| crystal | symmetry | case | theory | remark | modal KE fraction (O neighbour, 1.86 Å from defect Si) | modal KE fraction (O neighbour, 1.77 Å from defect Si) | modal KE fraction (O neighbour, 1.71 Å from defect Si) | squared amplitude of the normalized mass-weighted eigenvector on an O atom close to the defect | modal KE fraction (O neighbour, 1.70 Å from defect Si) | fractional contribution to the mode's kinetic energy from the defect silicon atom whose nearest oxygen neighbour is closer |
|---|---|---|---|---|---|---|---|---|---|---|
| HZO (HfZrO4) | Pc, no. 7 | silicon–silicon complex (Si_Hf–Si_Hf), polar orthorhombic phase, Hf and Zr in alternate (001) planes, charge 0, C1 symmetry, local vibrational mode: the 3rd highest of 3 found about its light atoms, mostly of atoms other than the defect's Si and Si | r2SCAN meta-GGA | may lie within the host's longitudinal optical band | 0.19 | 0.18 | 0.16 | 0.11 | 0.05 | 0.03 |